DFT results

Q: What does r2SCAN with HSE06 band edges give for an aluminum substitutional on hafnium in Hf2N2Se in P6_3/mmc, no. 194 (in the growth that favours it most)?
A: The formation energy at the VBM for charge state 0 is 2.71 eV and the formation energy at the VBM for charge state -1 is 2.72 eV.

Task: estimate the r2SCAN with HSE06 band edges result for a sulfur self-interstitial in mercury beryllium sulfide HgBeS2 in I-42d, no. 122 (in the growth that favours it most).
Answer: formation energy at the VBM for charge state +4 1.21 eV, formation energy at the VBM for charge state +3 1.01 eV, formation energy at the VBM for charge state +2 0.82 eV, formation energy at the VBM for charge state +1 1.31 eV, formation energy at the VBM for charge state 0 2.25 eV and formation energy at the VBM for charge state -1 5.35 eV

Q: What does r2SCAN with HSE06 band edges give for a silicon substitutional on nitrogen in strontium thiocyanate in C2/c, no. 15 (in equilibrium with the phases into which the crystal would decompose)?
A: The formation energy at the VBM for charge state +3 is 3.83 eV, the formation energy at the VBM for charge state +2 is 4.40 eV, the formation energy at the VBM for charge state 0 is 7.15 eV and the formation energy at the VBM for charge state -1 is 10.19 eV.

Q: What does r2SCAN with HSE06 band edges give for a fluorine substitutional on sulfur in copper tin tungsten sulfide Cu6SnWS8 in F-43m, no. 216 (site 16e at 0.38 0.38 0.38, in the growth that favours it most)?
A: The formation energy at the VBM for charge state +1 is 0.32 eV, the formation energy at the VBM for charge state 0 is 1.60 eV and the formation energy at the VBM for charge state -1 is 2.59 eV.